DFT results

B(OEt)3 adsorbed on bare Cu(111), not dissociated, surface concentration 0.67E14 cm-2 by r2SCAN+rVV10 (remark: this method missed its lab check) -> adsorption energy, defined as E(adsorbate/surface) − E(surface) − E(free adsorbate) -1.11 eV
non-crystalline In-Ga oxide of metal composition In:Ga = 1:1, O atom (bonded to 1 In and 2 Ga; 2.73 Å from the defect) at an O vacancy holding two H (charge +2; as one H on metal and a hydroxyl; the missing O was bonded to 1 In and 2 Ga; nearest metals Ga at 1.8 Å, Ga at 1.9 Å, In at 2.4 Å, Ga at 3.4 Å and In at 3.8 Å) by HSE06 on r2SCAN geometries (remark: such values missed their lab check; a learned potential made the glass) -> ¹⁷O QCC (C_Q) 4.44 MHz
amorphous InGaZnO4 (cooled at 3 K/ps), O atom (bonded to 1 In and 3 Ga at 1.84 to 2.33 Å), defect-free, quenched sample 8 by HSE06 on r2SCAN geometries (remark: such values missed their lab check; a learned potential made the glass) -> ¹⁷O QCC (C_Q) 3.62 MHz
CaF2 (calcium difluoride) in Fm-3m, cubic, (V_F–V_Ca) defect complex, ground-state configuration in each charge state by DFT-HSE06 (remark: the supercell may bias an open shell's anisotropy; not checked against measurements) -> formation energy relative to the unstrained crystal at -1.5% hydrostatic volume strain, defect charge 0 38 meV, formation energy relative to the unstrained crystal at +1.5% hydrostatic volume strain, defect charge 0 -54 meV, formation energy shift for q = 0 under -2% in-plane biaxial strain on (001), energetically preferred orientation -30 meV, formation energy shift for q = 0 under +2% in-plane biaxial strain on (001), energetically preferred orientation -246 meV, ΔE_form (-1% strain, uniaxial stress ∥ [110], q = 0, most stable orientation) -10 meV, ΔE_form (+1% strain, uniaxial stress ∥ [110], q = 0, most stable orientation) -42 meV
gas-phase dissociative electron attachment e⁻ + BCl2(NHMe) → BCl(NHMe)⁻ + Cl by CCSD(T)//ωB97X-D3(BJ) (remark: not checked against measurements) -> thermochemical threshold Eth(0 K) 4.41 eV
gas-phase dissociative electron attachment e⁻ + Zr(MeCp)Me(OMe) → Zr(MeCp)Me + OCH3⁻ by ωB97M-V//ωB97X-D3(BJ) (remark: not checked against measurements) -> thermochemical threshold Eth(0 K) 3.67 eV
gas-phase reaction TiCp(OMe)3 + NH3 → Ti(NH2)(OMe)3 + CpH by PBE0-D3(BJ) -> magnitude of the imaginary vibrational frequency at the first-order saddle point 1132 cm⁻¹, transition-state N-H bond length (bond being broken) 1.386 angstrom, transition-state Ti-C bond length (bond being broken) 3.880 angstrom, forming C-H bond length in the transition state 1.355 angstrom, forming Ti-N bond length in the transition state 2.012 angstrom
gaseous Pb(OH), name: hydroxolead by ωB97M-V//ωB97X-D3(BJ) -> energy of the optimised cation relative to the vertically ionised molecule -0.15 eV, energy change of the anion on relaxation from the neutral geometry -0.09 eV